{"formula": "C14H8BrFe2NO6S2", "sg": "P-1", "xc": "r2SCAN+rVV10", "electrons per atom (filled shells, C 2p)": 2.5, "band centre from the valence band top (filled shells, C 2p) [eV]": -6.01, "electrons per atom (filled shells, O 2p)": 4.4, "band centre from the valence band top (filled shells, O 2p) [eV]": -6.98, "electrons per atom (filled shells, S 3p)": 4.2, "band centre from the valence band top (filled shells, S 3p) [eV]": -3.34}
{"formula": "Ba3Ag2Sn9 intermetallic", "sg": "Immm", "xc": "r²SCAN", "calculated band gap [eV]": 0.00}
{"formula": "YScNi2B2C2", "sg": "P4mm", "xc": "r²SCAN", "mean interband ε2 from 800 to 2500 nm": 21}
{"formula": "Y3RhIr2ZnIn2", "sg": "Amm2", "case": "193Ir Mössbauer spectrum", "xc": "r²SCAN", "isomer shift against Ir metal (Ir) [mm/s]": 1.63}
{"formula": "Cs3Li2ScBr8", "sg": "P-3m1", "xc": "r2SCAN+rVV10", "hole mass (in the ab plane) [m_e]": 8.7}
{"formula": "aluminum chromium oxide (AlCrO4)", "sg": "Cmmm", "xc": "r2SCAN+U", "interband ε2 (3 eV)": 4.9, "interband ε2 (5 eV)": 3.8}
{"formula": "rubidium silver rhodium bromide (Rb2AgRhBr6)", "sg": "P-3m1", "xc": "r2SCAN+rVV10", "electron effective mass [m_e]": 1.00}
{"formula": "CaCo4As2", "sg": "P42/mnm", "xc": "r²SCAN", "site moments (Co) [μB]": 1.73}